Computed values

Q: What does harmonic transition-state theory on optB88-vdW//rev-vdW-DF2 give for AlH(CH₃)Br_ads → AlH(CH₃)_ads + Br_ads on aluminum-terminated Al₃Ti(110) (remark: the same calculation in rev-vdW-DF2 missed its lab check on barriers)?
A: The base-10 logarithm of the forward reaction rate constant in s⁻¹ at 200 °C is 11.3, the base-10 logarithm of the forward reaction rate constant in s⁻¹ at 300 °C is 11.5, the base-10 logarithm of the forward reaction rate constant in s⁻¹ at 400 °C is 11.7, the log10 of the backward rate constant in site⁻¹ s⁻¹ at 300 °C and unit coverages is 12.6 and the log₁₀ of the surface reaction probability per collision from the gas phase at 300 °C is 0.0.

Task: estimate the harmonic transition-state theory on RPBE//rev-vdW-DF2 result for O transfer from adsorbed cyclo[CH(O)CH₂CH₂CHCHCH] to the Rh(111) surface to form adsorbed chd (chd: 1,3-cyclohexadiene).
Answer: base-10 logarithm of the forward reaction rate constant in s⁻¹ at 200 °C 6.3, base-10 logarithm of the forward reaction rate constant in s⁻¹ at 300 °C 7.5, base-10 logarithm of the forward reaction rate constant in s⁻¹ at 400 °C 8.5 and log10 of the backward rate constant in site⁻¹ s⁻¹ at 300 °C and unit coverages 3.4

Q: What does harmonic transition-state theory on rev-vdW-DF2 give for the reaction Pt(MeCp)(CH3)2* → Pt(MeCp)(CH3)* + CH3* on Si-terminated PtSi(011) (axes b < a < c) (remark: this method missed its lab check on barriers; the barrier may be far too high, as the path may not begin at the reactant's lowest pose)?
A: The base-10 logarithm of the forward reaction rate constant in s⁻¹ at 200 °C is 4.9, the base-10 logarithm of the forward reaction rate constant in s⁻¹ at 300 °C is 6.4, the base-10 logarithm of the forward reaction rate constant in s⁻¹ at 400 °C is 7.5 and the log10 of the backward rate constant in site⁻¹ s⁻¹ at 300 °C and unit coverages is -4.4.

Task: estimate the harmonic transition-state theory on optB88-vdW//rev-vdW-DF2 result for the reaction H2* + Br* → HBr* + H* on Al-terminated γ-TiAl(110) (remark: the same calculation in rev-vdW-DF2 missed its lab check on barriers; only an estimate, as no saddle converged).
Answer: log10 of the forward rate coefficient in s⁻¹ per surface site at 200 °C, for unit coverages of the reactants -5.1, log10 of the forward rate coefficient in s⁻¹ per surface site at 300 °C, for unit coverages of the reactants -2.4, log10 of the forward rate coefficient in s⁻¹ per surface site at 400 °C, for unit coverages of the reactants -0.5 and log10 of the backward rate constant in site⁻¹ s⁻¹ at 300 °C and unit coverages 6.0

Task: estimate the harmonic transition-state theory on rev-vdW-DF2 result for the conversion of surface-bound O₂ to 2 O adatoms on the Ir(111) facet with an EtCp surface density of 1.2 per nm² (surface cell area 1.61 nm²) (remark: this method missed its lab check on clean surfaces' barriers).
Answer: base-10 logarithm of the forward reaction rate constant in s⁻¹ at 200 °C 10.4, base-10 logarithm of the forward reaction rate constant in s⁻¹ at 300 °C 10.9, base-10 logarithm of the forward reaction rate constant in s⁻¹ at 400 °C 11.2 and log10 of the backward rate constant in site⁻¹ s⁻¹ at 300 °C and unit coverages -7.9

Task: estimate the harmonic transition-state theory on RPBE//rev-vdW-DF2 result for the reaction WHOCl3* + H* → WOCl3* + H2* on W(110) (remark: the barrier may be far too high, as the path may not begin at the reactant's lowest pose; only an estimate, as no saddle converged).
Answer: log10 of the forward rate coefficient in s⁻¹ per surface site at 200 °C, for unit coverages of the reactants 3.7, log10 of the forward rate coefficient in s⁻¹ per surface site at 300 °C, for unit coverages of the reactants 5.4, log10 of the forward rate coefficient in s⁻¹ per surface site at 400 °C, for unit coverages of the reactants 6.6 and log10 of the backward rate constant in site⁻¹ s⁻¹ at 300 °C and unit coverages 5.6

Task: estimate the harmonic transition-state theory on rev-vdW-DF2 result for the reaction Si(CH3)2(N(CH3)2)* → N(CH3)2* + Si(CH3)2* on Mo(110) (remark: this method missed its lab check on barriers).
Answer: base-10 logarithm of the forward reaction rate constant in s⁻¹ at 200 °C 6.6, base-10 logarithm of the forward reaction rate constant in s⁻¹ at 300 °C 7.8, base-10 logarithm of the forward reaction rate constant in s⁻¹ at 400 °C 8.7 and log10 of the backward rate constant in site⁻¹ s⁻¹ at 300 °C and unit coverages 5.4

Q: What does harmonic transition-state theory on optB88-vdW//rev-vdW-DF2 give for the bond-breaking step that turns adsorbed SiFI into adsorbed SiF plus iodine adatom on Co/Si-terminated CoSi(100) (remark: the same calculation in rev-vdW-DF2 missed its lab check on barriers)?
A: The base-10 logarithm of the forward reaction rate constant in s⁻¹ at 200 °C is 10.2, the base-10 logarithm of the forward reaction rate constant in s⁻¹ at 300 °C is 10.6, the base-10 logarithm of the forward reaction rate constant in s⁻¹ at 400 °C is 10.9 and the log10 of the backward rate constant in site⁻¹ s⁻¹ at 300 °C and unit coverages is 12.4.

Q: What does harmonic transition-state theory on RPBE//rev-vdW-DF2 give for the reaction CoH(PF2)(PF3)* → Co(PF2)(PF3)* + H* on Al/Co-terminated CoAl(110)?
A: The base-10 logarithm of the forward reaction rate constant in s⁻¹ at 200 °C is 12.2, the base-10 logarithm of the forward reaction rate constant in s⁻¹ at 300 °C is 12.4, the base-10 logarithm of the forward reaction rate constant in s⁻¹ at 400 °C is 12.6 and the log10 of the backward rate constant in site⁻¹ s⁻¹ at 300 °C and unit coverages is 12.1.

Task: estimate the harmonic transition-state theory on RPBE//rev-vdW-DF2 result for NbF₅_ads → NbF₄_ads + F_ads on silicon-terminated NbSi₂(101̄2) (remark: the reactant is unbound in this method, so this means little).
Answer: base-10 logarithm of the forward reaction rate constant in s⁻¹ at 200 °C 13.0, base-10 logarithm of the forward reaction rate constant in s⁻¹ at 300 °C 13.0 and base-10 logarithm of the forward reaction rate constant in s⁻¹ at 400 °C 12.9

Task: estimate the harmonic transition-state theory on rev-vdW-DF2 result for CH₃N(CH₂)CHCN(CH₂)CH₃(ads) → CH₃N(CH₂)CCHN(CH₂)CH₂(ads) + H(ads) on Ni-terminated δ-Ni₂Si(100) (axes b < a < c) (remark: this method missed its lab check on barriers; the barrier may be too low, as DFT didn't follow the whole path).
Answer: base-10 logarithm of the forward reaction rate constant in s⁻¹ at 200 °C 3.0, base-10 logarithm of the forward reaction rate constant in s⁻¹ at 300 °C 4.6, base-10 logarithm of the forward reaction rate constant in s⁻¹ at 400 °C 5.7 and log10 of the backward rate constant in site⁻¹ s⁻¹ at 300 °C and unit coverages 6.4

Q: What does harmonic transition-state theory on r2SCAN+rVV10//rev-vdW-DF2 give for the reaction AlCl4* → AlCl3* + Cl* on Al/Ni-terminated NiAl(110) (remark: the same calculation in rev-vdW-DF2 missed its lab check on barriers)?
A: The base-10 logarithm of the forward reaction rate constant in s⁻¹ at 200 °C is 5.4, the base-10 logarithm of the forward reaction rate constant in s⁻¹ at 300 °C is 6.6, the base-10 logarithm of the forward reaction rate constant in s⁻¹ at 400 °C is 7.5 and the log10 of the backward rate constant in site⁻¹ s⁻¹ at 300 °C and unit coverages is 1.6.

Task: estimate the harmonic transition-state theory on RPBE//rev-vdW-DF2 result for the reaction IrCl(CO)* → IrCl* + CO* on Al/Ir-terminated IrAl(110).
Answer: base-10 logarithm of the forward reaction rate constant in s⁻¹ at 200 °C 0.9, base-10 logarithm of the forward reaction rate constant in s⁻¹ at 300 °C 3.0, base-10 logarithm of the forward reaction rate constant in s⁻¹ at 400 °C 4.4 and log10 of the backward rate constant in site⁻¹ s⁻¹ at 300 °C and unit coverages 0.9

Task: estimate the harmonic transition-state theory on RPBE//rev-vdW-DF2 result for the formation of SiH₂CH₃* and H* from adsorbed SiH₃CH₃ on (010)-oriented ScSi with Sc/Si surface termination (Miller indices for c < a < b).
Answer: base-10 logarithm of the forward reaction rate constant in s⁻¹ at 200 °C 11.1, base-10 logarithm of the forward reaction rate constant in s⁻¹ at 300 °C 11.4, base-10 logarithm of the forward reaction rate constant in s⁻¹ at 400 °C 11.6 and log₁₀ of the surface reaction probability per collision from the gas phase at 300 °C -0.6

Task: estimate the harmonic transition-state theory on RPBE//rev-vdW-DF2 result for the reaction Rh(acac)(CO)2* → Rh(CO)2* + acac* on Si-terminated MnP-type RhSi(011) (axes b < a < c) (acac: acetylacetonate).
Answer: base-10 logarithm of the forward reaction rate constant in s⁻¹ at 200 °C 13.0, base-10 logarithm of the forward reaction rate constant in s⁻¹ at 300 °C 13.0, base-10 logarithm of the forward reaction rate constant in s⁻¹ at 400 °C 13.0, log10 of the backward rate constant in site⁻¹ s⁻¹ at 300 °C and unit coverages 8.5 and log₁₀ of the surface reaction probability per collision from the gas phase at 300 °C 0.0

Task: estimate the harmonic transition-state theory on r2SCAN+rVV10//rev-vdW-DF2 result for the surface reaction AlCl* + H* = Al* + HCl* on the Al/Rh-terminated (110) facet of RhAl (remark: the same calculation in rev-vdW-DF2 missed its lab check on barriers; no saddle, and the path may rise further).
Answer: log10 of the forward rate coefficient in s⁻¹ per surface site at 200 °C, for unit coverages of the reactants -13.4, log10 of the forward rate coefficient in s⁻¹ per surface site at 300 °C, for unit coverages of the reactants -8.7, log10 of the forward rate coefficient in s⁻¹ per surface site at 400 °C, for unit coverages of the reactants -5.4 and log10 of the backward rate constant in site⁻¹ s⁻¹ at 300 °C and unit coverages 12.8

Q: What does harmonic transition-state theory on rev-vdW-DF2 give for scission of surface-bound Al(C₂H₅)I into surface-bound AlI and C₂H₅ on the Al termination of θ-CuAl₂(001) (remark: this method missed its lab check on barriers)?
A: The base-10 logarithm of the forward reaction rate constant in s⁻¹ at 200 °C is 6.3, the base-10 logarithm of the forward reaction rate constant in s⁻¹ at 300 °C is 7.3, the base-10 logarithm of the forward reaction rate constant in s⁻¹ at 400 °C is 8.0 and the log10 of the backward rate constant in site⁻¹ s⁻¹ at 300 °C and unit coverages is 8.5.

Q: What does harmonic transition-state theory on r2SCAN+rVV10//rev-vdW-DF2 give for Ti(NH₃)F* → Ti(NH₂)(HF)* on N/Ti-terminated TiN(100) (remark: the same calculation in rev-vdW-DF2 missed its lab check on barriers; only an estimate, as no saddle converged; a reactant or product has no intact minimum)?
A: The base-10 logarithm of the forward reaction rate constant in s⁻¹ at 200 °C is -3.5, the base-10 logarithm of the forward reaction rate constant in s⁻¹ at 300 °C is -0.5 and the base-10 logarithm of the forward reaction rate constant in s⁻¹ at 400 °C is 1.7.

Task: estimate the harmonic transition-state theory on r2SCAN+rVV10//rev-vdW-DF2 result for decomposition of adsorbed CH₃N(C)CH to adsorbed CH₃NC and adsorbed CH on the Ru(0001) surface (remark: the same calculation in rev-vdW-DF2 missed its lab check on barriers).
Answer: base-10 logarithm of the forward reaction rate constant in s⁻¹ at 200 °C 8.9, base-10 logarithm of the forward reaction rate constant in s⁻¹ at 300 °C 9.7, base-10 logarithm of the forward reaction rate constant in s⁻¹ at 400 °C 10.2 and log10 of the backward rate constant in site⁻¹ s⁻¹ at 300 °C and unit coverages 1.2

Q: What does harmonic transition-state theory on RPBE//rev-vdW-DF2 give for the reaction H2O* + O* → 2 OH* on N-terminated ε-TaN(10-11)?
A: The log10 of the forward rate coefficient in s⁻¹ per surface site at 200 °C, for unit coverages of the reactants is 8.4, the log10 of the forward rate coefficient in s⁻¹ per surface site at 300 °C, for unit coverages of the reactants is 9.1, the log10 of the forward rate coefficient in s⁻¹ per surface site at 400 °C, for unit coverages of the reactants is 9.5 and the log10 of the backward rate constant in site⁻¹ s⁻¹ at 300 °C and unit coverages is 5.0.

Q: What does harmonic transition-state theory on r2SCAN+rVV10//rev-vdW-DF2 give for the reaction CHC* → C2* + H* on Si-terminated TiSi(210) (axes b < c < a) (remark: the same calculation in rev-vdW-DF2 missed its lab check on barriers)?
A: The base-10 logarithm of the forward reaction rate constant in s⁻¹ at 200 °C is 1.7, the base-10 logarithm of the forward reaction rate constant in s⁻¹ at 300 °C is 3.7, the base-10 logarithm of the forward reaction rate constant in s⁻¹ at 400 °C is 5.1 and the log10 of the backward rate constant in site⁻¹ s⁻¹ at 300 °C and unit coverages is 7.1.

Q: What does harmonic transition-state theory on r2SCAN+rVV10//rev-vdW-DF2 give for Si₂H₆_ads → SiH₃SiH₂_ads + H_ads on silicon-terminated TaSi₂(101̄2) (remark: the same calculation in rev-vdW-DF2 missed its lab check on barriers; an adsorbate has partly split; it probably has a faster way to split; the saddle is mainly another motion than the bond's breaking; further bonds break past the saddle)?
A: The base-10 logarithm of the forward reaction rate constant in s⁻¹ at 200 °C is 11.8, the base-10 logarithm of the forward reaction rate constant in s⁻¹ at 300 °C is 12.2 and the base-10 logarithm of the forward reaction rate constant in s⁻¹ at 400 °C is 12.4.

Task: estimate the harmonic transition-state theory on rev-vdW-DF2 result for the reaction SiI4* → SiI3* + I* on Ni/Si-terminated NiSi(111) (remark: this method missed its lab check on barriers; the saddle is mainly another motion than the bond's breaking).
Answer: base-10 logarithm of the forward reaction rate constant in s⁻¹ at 200 °C 12.4, base-10 logarithm of the forward reaction rate constant in s⁻¹ at 300 °C 12.4, base-10 logarithm of the forward reaction rate constant in s⁻¹ at 400 °C 12.4, log10 of the backward rate constant in site⁻¹ s⁻¹ at 300 °C and unit coverages -4.8 and log₁₀ of the surface reaction probability per collision from the gas phase at 300 °C 0.0

Q: What does harmonic transition-state theory on rev-vdW-DF2 give for scission of chemisorbed SiHCl into adsorbed SiH and adsorbed Cl on CsCl-type RuSi(110) with Ru/Si termination (remark: this method missed its lab check on barriers; the saddle has no imaginary mode on a rigid slab)?
A: The base-10 logarithm of the forward reaction rate constant in s⁻¹ at 200 °C is 6.7, the base-10 logarithm of the forward reaction rate constant in s⁻¹ at 300 °C is 7.7, the base-10 logarithm of the forward reaction rate constant in s⁻¹ at 400 °C is 8.4 and the log10 of the backward rate constant in site⁻¹ s⁻¹ at 300 °C and unit coverages is 12.1.